Computed values

Compound & Symmetry & Case & Theory & Remark & Result \\
\hline
SbB2N3 & Amm2 & - & DFT (LDA) & doubtful: it includes the strain energy of another functional's geometry & ΔE$_f$ -0.40 eV atom⁻¹ \\
In5B3N8 & Cmm2 & - & HSE06@PBE & - & calculated minimum direct energy gap 1.384 eV \\
GaSbSe$_3$ & - & ultrathin sheet & DFT (r2SCAN) & doubtful: it includes the strain energy of another functional's geometry & ΔE$_f$ -0.33 eV atom⁻¹ \\
tetragonal AsCe$_2$GaSb$_4$ & I4mm & under biaxial strain of -2.4% in the (001) plane & DFT (PBEsol) & - & cell volume per atom 23.1 Å^3/atom \\